First-principles data

Compound, Case, Method, Remark, Result
am-In2O3, "O atom (bonded to 4 In at 2.10 to 2.32 Å), defect-free, quenched sample 5", r2SCAN, such values missed their lab check; a learned potential made the glass, ¹⁷O quadrupole coupling constant (C_Q) 2.79 MHz; η (EFG) 0.47
amorphous indium gallium oxide with an atomic In:Ga ratio of 1:2, "O atom (bonded to 2 In and 2 Ga at 1.97 to 2.25 Å), defect-free, quenched sample 7", HSE06 on r2SCAN geometries, such values missed their lab check; a learned potential made the glass, ¹⁷O quadrupole coupling constant (C_Q) -2.20 MHz
amorphous In-Ga-Zn-O (In:Ga:Zn = 2:1:2), "O atom (bonded to 2 In, 1 Ga and 1 Zn; 2.79 Å from the defect) at an O vacancy holding two H (charge +2; as one H on metal and a hydroxyl; the missing O was bonded to 2 In and 1 Zn; nearest metals In at 1.8 Å, Zn at 2.5 Å, Zn at 2.7 Å, In at 2.8 Å and Zn at 3.2 Å)", LAK on r2SCAN geometries, "such values missed their lab check; a learned potential made the glass; the structure isn't a minimum in HSE06; includes a lasting rearrangement of the glass; the sign means little, as η is near 1", ¹⁷O quadrupole coupling constant (C_Q) 3.54 MHz
amorphous indium zinc oxide with an atomic In:Zn ratio of 1:3, "O atom (bonded to 1 In and 3 Zn; 2.78 Å from the defect) at an O vacancy (charge 0; the missing O was bonded to 1 In and 3 Zn; nearest metals Zn at 1.5 Å, Zn at 1.5 Å, In at 2.1 Å, Zn at 2.5 Å and Zn at 3.0 Å)", HSE06 on r2SCAN geometries, such values missed their lab check; a learned potential made the glass; it may ionize in a larger cell, ¹⁷O quadrupole coupling constant (C_Q) -3.51 MHz
am-Ga2O3, "O atom (bonded to 3 Ga; 3.74 Å from the defect) at an O vacancy (charge 0; the missing O was bonded to 3 Ga; nearest metals Ga at 1.6 Å, Ga at 1.8 Å, Ga at 2.1 Å, Ga at 3.1 Å and Ga at 3.3 Å)", LAK on r2SCAN geometries, such values missed their lab check; a learned potential made the glass, ¹⁷O quadrupole coupling constant (C_Q) 5.40 MHz
amorphous In-Zn oxide (In:Zn = 2:1), "O atom (bonded to 4 In at 2.17 to 2.23 Å), defect-free, quenched sample 3", HSE06 on r2SCAN geometries, "such values missed their lab check; a learned potential made the glass; the sign means little, as η is near 1", ¹⁷O quadrupole coupling constant (C_Q) -2.33 MHz
amorphous In-Ga-Zn-O (In:Ga:Zn = 2:3:1), "O atom (bonded to 2 In and 1 Ga; 3.43 Å from the defect) at interstitial H (charge -1; as a hydroxyl; nearest metals Ga at 2.3 Å, Ga at 2.3 Å, Ga at 2.7 Å, In at 2.8 Å and In at 2.9 Å)", r2SCAN, "such values missed their lab check; a learned potential made the glass; metals trap two of the electrons, and in HSE06 such forms are almost never as stable as charge +1", ¹⁷O quadrupole coupling constant (C_Q) 5.34 MHz; η (EFG) 0.23
amorphous indium gallium oxide with an atomic In:Ga ratio of 1:1, "O atom (bonded to 2 In and 1 Ga; 2.59 Å from the defect) at an O vacancy holding one H (charge +1; as H on metal; the missing O was bonded to 1 In and 2 Ga; nearest metals Ga at 1.6 Å, In at 2.2 Å, Ga at 2.8 Å, In at 3.4 Å and Ga at 3.6 Å)", r2SCAN, such values missed their lab check; a learned potential made the glass; includes a lasting rearrangement of the glass, ¹⁷O quadrupole coupling constant (C_Q) 3.98 MHz; η (EFG) 0.70
amorphous In-Ga-Zn-O (In:Ga:Zn = 1:3:6), "O atom (bonded to 2 Ga and 1 Zn; 3.84 Å from the defect) at interstitial H (charge -1; as H on metal; nearest metals Zn at 1.6 Å, Zn at 1.7 Å, Zn at 2.9 Å, Zn at 3.1 Å and Zn at 3.2 Å)", r2SCAN, such values missed their lab check; a learned potential made the glass; usually not the lowest form at this charge; includes a lasting rearrangement of the glass, ¹⁷O quadrupole coupling constant (C_Q) 4.54 MHz; η (EFG) 0.46
amorphous In-Ga-Zn oxide (In:Ga:Zn = 3:1:1), "O atom (bonded to 1 In, 1 Ga and 1 Zn; 2.43 Å from the defect) at interstitial H (charge -1; as H on metal; nearest metals In at 1.8 Å, In at 2.0 Å, Ga at 3.2 Å, Zn at 3.3 Å and Ga at 3.5 Å)", r2SCAN, such values missed their lab check; a learned potential made the glass; usually not the lowest form at this charge, ¹⁷O quadrupole coupling constant (C_Q) 4.28 MHz; η (EFG) 0.83
amorphous In-Ga-Zn oxide (In:Ga:Zn = 4:1:1), "O atom (bonded to 3 In and 1 Ga; to 3 In without the defect; 3.83 Å from the defect) at interstitial H (charge -1; as a hydroxyl; nearest metals In at 2.5 Å, In at 2.7 Å, In at 2.8 Å, In at 3.2 Å and In at 3.3 Å)", HSE06 on r2SCAN geometries, "such values missed their lab check; a learned potential made the glass; metals trap two of the electrons, and in HSE06 such forms are almost never as stable as charge +1; includes a lasting rearrangement of the glass", ¹⁷O quadrupole coupling constant (C_Q) 3.09 MHz
amorphous In-Zn oxide (In:Zn = 1:5), "O atom (bonded to 4 Zn; 3.70 Å from the defect) at interstitial H (charge +1; as a hydroxyl; nearest metals Zn at 2.4 Å, Zn at 2.4 Å, Zn at 2.5 Å, In at 2.7 Å and Zn at 2.7 Å)", HSE06 on r2SCAN geometries, such values missed their lab check; a learned potential made the glass, ¹⁷O quadrupole coupling constant (C_Q) 1.13 MHz
amorphous In-Zn oxide (In:Zn = 5:1), "O atom (bonded to 3 In and 1 Zn at 1.97 to 2.28 Å), defect-free, quenched sample 5", r2SCAN, such values missed their lab check; a learned potential made the glass, ¹⁷O quadrupole coupling constant (C_Q) 2.31 MHz; η (EFG) 0.31
amorphous gallium zinc oxide with an atomic Ga:Zn ratio of 1:1, "O atom (bonded to 1 Ga and 2 Zn at 1.81 to 1.95 Å), defect-free, quenched sample 4", r2SCAN, such values missed their lab check; a learned potential made the glass, ¹⁷O quadrupole coupling constant (C_Q) 4.87 MHz; η (EFG) 0.42
amorphous In-Ga-Zn oxide (In:Ga:Zn = 3:2:1), "O atom (bonded to 3 In and 1 Zn; 3.24 Å from the defect) at an O vacancy holding one H (charge +1; as H on metal; the missing O was bonded to 1 In, 1 Ga and 1 Zn; nearest metals Ga at 1.8 Å, Zn at 1.9 Å, In at 2.3 Å, Ga at 3.2 Å and Ga at 3.5 Å)", LAK on r2SCAN geometries, such values missed their lab check; a learned potential made the glass, ¹⁷O quadrupole coupling constant (C_Q) 2.85 MHz
"InGaZnO4 (amorphous, low density, 5.53 g/cm³)", "O atom (bonded to 2 Ga and 1 Zn; to 1 In, 2 Ga and 1 Zn without the defect; 3.92 Å from the defect) at an O vacancy with one H 2.7 Å away (charge -1; as H on metal; the missing O was bonded to 2 In and 1 Zn; the metals nearest to the vacant site are Zn at 1.7 Å, In at 1.7 Å, In at 2.3 Å, Zn at 3.2 Å and In at 3.3 Å)", HSE06 on r2SCAN geometries, "such values missed their lab check; a learned potential made the glass; metals trap two of the electrons, and in HSE06 such forms are almost never as stable as charge +1; the sign means little, as η is near 1", ¹⁷O quadrupole coupling constant (C_Q) 2.72 MHz
amorphous In-Ga-Zn-O (In:Ga:Zn = 2:1:3), "O atom (bonded to 4 Zn; 2.97 Å from the defect) at an O vacancy holding one H (charge +1; as H on metal; the missing O was bonded to 1 In and 2 Zn; nearest metals Zn at 1.8 Å, In at 2.0 Å, Zn at 2.6 Å, Zn at 3.4 Å and Zn at 3.4 Å)", r2SCAN, such values missed their lab check; a learned potential made the glass, ¹⁷O quadrupole coupling constant (C_Q) 1.76 MHz; η (EFG) 0.30
amorphous In-Ga-Zn-O (In:Ga:Zn = 1:1:4), "O atom (bonded to 1 Ga and 2 Zn at 1.85 to 1.91 Å), defect-free, quenched sample 6", HSE06 on r2SCAN geometries, such values missed their lab check; a learned potential made the glass, ¹⁷O quadrupole coupling constant (C_Q) 4.98 MHz
amorphous Ga-Zn oxide (Ga:Zn = 1:5), "O atom (bonded to 1 Ga and 2 Zn; 3.14 Å from the defect) at an O vacancy holding one H (charge -1; as H on metal; the missing O was bonded to 4 Zn; nearest metals Zn at 1.9 Å, Zn at 2.0 Å, Zn at 2.1 Å, Zn at 2.2 Å and Zn at 3.4 Å)", HSE06 on r2SCAN geometries, "such values missed their lab check; a learned potential made the glass; it may ionize in a larger cell; metals trap two of the electrons, and in HSE06 such forms are almost never as stable as charge +1", ¹⁷O quadrupole coupling constant (C_Q) 3.64 MHz
amorphous indium gallium oxide with an atomic In:Ga ratio of 1:5, "O atom (bonded to 1 In and 2 Ga; 2.80 Å from the defect) at an O vacancy holding one H (charge -1; as H on metal; the missing O was bonded to 1 In and 2 Ga; nearest metals Ga at 1.7 Å, In at 1.8 Å, Ga at 2.2 Å, Ga at 3.2 Å and Ga at 3.3 Å)", HSE06 on r2SCAN geometries, "such values missed their lab check; a learned potential made the glass; metals trap two of the electrons, and in HSE06 such forms are almost never as stable as charge +1", ¹⁷O quadrupole coupling constant (C_Q) 5.28 MHz
amorphous indium zinc oxide with an atomic In:Zn ratio of 1:2, "O atom (bonded to 1 In and 3 Zn; to 2 In and 2 Zn without the defect; 3.62 Å from the defect) at interstitial H (charge -1; as a hydroxyl; nearest metals In at 2.5 Å, In at 2.6 Å, In at 2.8 Å, In at 2.9 Å and In at 3.3 Å)", r2SCAN, "such values missed their lab check; a learned potential made the glass; metals trap two of the electrons, and in HSE06 such forms are almost never as stable as charge +1; includes a lasting rearrangement of the glass", ¹⁷O quadrupole coupling constant (C_Q) -2.11 MHz; η (EFG) 0.86
amorphous indium gallium oxide with an atomic In:Ga ratio of 3:1, "O atom (bonded to 3 In; to 4 In without the defect; 2.40 Å from the defect) at an O vacancy holding one H (charge -1; as H on metal; the missing O was bonded to 4 In; nearest metals In at 1.7 Å, In at 2.3 Å, In at 2.4 Å, In at 2.7 Å and In at 3.2 Å)", LAK on r2SCAN geometries, "such values missed their lab check; a learned potential made the glass; it may ionize in a larger cell; metals trap two of the electrons, and in HSE06 such forms are almost never as stable as charge +1", ¹⁷O quadrupole coupling constant (C_Q) 3.34 MHz
amorphous indium gallium oxide with an atomic In:Ga ratio of 2:1, "O atom (bonded to 3 In; 3.72 Å from the defect) at an O vacancy holding one H (charge +1; as H on metal; the missing O was bonded to 3 In and 1 Ga; nearest metals In at 2.2 Å, In at 2.2 Å, In at 2.2 Å, Ga at 2.3 Å and Ga at 4.0 Å)", r2SCAN, such values missed their lab check; a learned potential made the glass, ¹⁷O quadrupole coupling constant (C_Q) -5.43 MHz; η (EFG) 0.84
amorphous In-Ga-Zn oxide (In:Ga:Zn = 5:1:3), "O atom (bonded to 1 Ga and 3 Zn; 3.06 Å from the defect) at an O vacancy holding one H (charge -1; as H on metal; the missing O was bonded to 4 In; nearest metals In at 1.7 Å, In at 1.8 Å, In at 2.2 Å, In at 2.4 Å and Zn at 3.2 Å)", HSE06 on r2SCAN geometries, "such values missed their lab check; a learned potential made the glass; it may ionize in a larger cell; metals trap two of the electrons, and in HSE06 such forms are almost never as stable as charge +1", ¹⁷O quadrupole coupling constant (C_Q) -1.56 MHz